Simulation summary

MgZnCd2Te2Se2 (Cm)
functional: PBEsol
bulk modulus: 47 GPa

Nb5WSn2 (P-4m2)
functional: PET-OMAD-S (machine-learned potential)
bulk modulus: 169 GPa

YRhCuSi2 (I-4m2)
functional: PBEsol
bulk modulus: 146 GPa

K2GaScO4 (P2/m)
functional: MACE-MPA-0 (machine-learned potential)
bulk modulus: 100 GPa

Cu2HgTiTe4 (I-42m)
functional: PET-OMAD-S (machine-learned potential)
bulk modulus: 53 GPa

TlCu3O2 (P2)
functional: MACE-MPA-0+D3(BJ) (machine-learned potential)
bulk modulus: 48 GPa

VNb3C2N2 (P4/mmm)
functional: PBEsol
bulk modulus: 327 GPa

Rh2Ni2Mg3In (Fmmm)
functional: MACE-MPA-0 (machine-learned potential)
bulk modulus: 110 GPa

PbWF6 (Fm-3m)
functional: PET-MAD-S 1.6 (machine-learned potential)
bulk modulus: 51 GPa

Li2MgGeS2Se2 (C2)
functional: PBEsol
bulk modulus: 40 GPa

AgAlSiTeSe3 (P1)
functional: PBEsol
bulk modulus: 37 GPa

Li4Cu (I4/mmm)
functional: MACE-MPA-0 (machine-learned potential)
bulk modulus: 19 GPa

In2LuAlS6 (R3)
functional: MACE-MPA-0 (machine-learned potential)
bulk modulus: 77 GPa

SrPd2P4 (I4/mmm)
functional: HSE06
bulk modulus: 99 GPa

MgAg2SiSe4 (I-42m)
functional: PBEsol+D3(BJ)-ATM
bulk modulus: 62 GPa

PoTe3Cl4 (Cm)
functional: LDA
remark: doubtful: it relaxed to a cell whose proportions differ from the given one's by over 8%
bulk modulus: 26 GPa

HfZrZnGa (I-4m2)
functional: PBEsol
bulk modulus: 119 GPa

ScPtP (P-6m2)
functional: HSE06
bulk modulus: 149 GPa

InZr6Al (P4/mmm)
functional: PET-OMat-S (machine-learned potential)
bulk modulus: 93 GPa

Cd5ZnS4Se2 (Cm)
functional: PBEsol
bulk modulus: 60 GPa

Al4NP3 (Amm2)
functional: PBEsol
bulk modulus: 98 GPa

rock-salt tin antimonide
functional: r2SCAN
bulk modulus: 58 GPa

Hf4C3N (P4/mmm)
functional: PET-MAD-S 1.6 (machine-learned potential)
bulk modulus: 222 GPa

KSrHgP (F-43m)
functional: PBEsol
bulk modulus: 34 GPa

YCd2NbO6 (R3)
functional: PBEsol
bulk modulus: 156 GPa

Rb3AgTe (P6_3/m)
functional: PBEsol
bulk modulus: 14 GPa

lithium stannate (Cmc2_1)
functional: PET-MAD-S 1.6 (machine-learned potential)
bulk modulus: 63 GPa

Hg3Bi2I2 (P-1)
functional: rVV10
remark: doubtful: it relaxed to a cell whose proportions differ from the given one's by over 8%
bulk modulus: 20 GPa

Sc2TaAsO8 (Cmmm)
functional: SevenNet-l3i5 (machine-learned potential)
bulk modulus: 190 GPa

Ag2Zn2AlGaS6 (P1)
functional: PET-MAD-S 1.6 (machine-learned potential)
bulk modulus: 67 GPa

Mg2Zn3S3Te2 (R3m)
functional: PET-OMat-S (machine-learned potential)
bulk modulus: 50 GPa

LaTi2Ir2 (I4/mmm)
functional: HSE06
bulk modulus: 146 GPa